Simulation summary

Task: estimate the SCAN+rVV10 result for a phosphorus-for-tin substitution in Ca2SnO4 (Pbam, orthorhombic) (1 in every 4 substituted) (remark: doubtful: it includes the strain energy of another functional's geometry).
Answer: substitution energy 1.79 eV

Q: What does r2SCAN+SOC give for the SrTiSn3 (11-20) surface (P63/mmc, hexagonal) (3.5-Å-thick slab)?
A: The work function φ is 4.33 eV.

Q: What does optB88-vdW give for Ti2MoAl8Ni (P3m1, trigonal)?
A: The calculated bandgap energy is 0.00 eV.

Task: estimate the DFT-HSE06 result for the Fr3IrF6 (110) surface (Fm-3m, cubic) (13.6-Å-thick slab) (remark: doubtful: the cells may differ in a second way, such as a distortion that only some of them made, so their differences needn't come from the stated change).
Answer: surface formation energy 0.17 J/m2

Task: estimate the DFT-HSE06 result for the (11-20) surface of LaAuAsH (P3m1) (10.8 Å film).
Answer: calculated minimum direct band gap 0.953 eV

Q: What does DFT-PBEsol give for AgZn2AlS4 (I-42m, tetragonal)?
A: The electron band mass is 0.19 m0.

Q: What does DFT-HSE06 give for Ni2AuCuN (P4/mmm, tetragonal)?
A: The calculated bandgap energy is 0.00 eV.

Task: estimate the MACE-MPA-0 (machine-learned potential) result for the Y3Rh2Ag (101) surface (P4/mmm, tetragonal) (9.7-Å-thick slab).
Answer: surface formation energy 1.32 J/m2

Task: estimate the r2SCAN-L result for Pb substituting for Ti in Ti2Te (I4/mmm) (1 in 18).
Answer: mean density of states in a window of roughly ±0.4 eV centred on EF 0.952 states/eV per atom

Q: What does SCAN+rVV10 give for bixbyite In2O3 (remark: doubtful: it includes the strain energy of another functional's geometry)?
A: The formation energy from the elements is -1.91 eV/atom.
In the lab, it shows a formation enthalpy of -926 kJ/mol (bixbyite).

Task: estimate the DFT-HSE06 result for the BaSr8Ca4 (100) surface (I4/m, tetragonal) (7.4-Å-thick slab) (remark: doubtful: it includes the strain energy of another functional's geometry).
Answer: surface formation energy 0.41 J/m2

Task: estimate the DFT-HSE06 result for Zr3IrGa5 (P-62m, hexagonal).
Answer: calculated bandgap energy 0.00 eV

Q: What does DFT-PBEsol give for the RhGe (001) surface (Pnma, orthorhombic) (12.9-Å-thick slab)?
A: The work function φ is 4.63 eV.

Q: What does DD-r2SCANH give for a mercury-for-boron substitution (site 3 of 3) in BeB2C2 (Pmmn, orthorhombic) (1 in every 16 substituted)?
A: The calculated largest gap near EF is 0.500 eV, the total spin moment ms of the cell is 1 μ_B and the maximum spin magnetic moment on a single atom is 0.191 μ_B.

Q: What does DFT-PBEsol give for TiTaGe (I4/mmm, tetragonal)?
A: The volume per atom is 16.7 A^3/atom.

Q: What does DFT-r2SCAN give for a neutral antimony-site vacancy in YCd2SbO6 (R3, rhombohedral) (40-atom simulation cell)?
A: The average outward breathing displacement of the defect's nearest neighbours is 0.266 angstrom and the largest displacement magnitude among host-lattice atoms is 0.559 angstrom.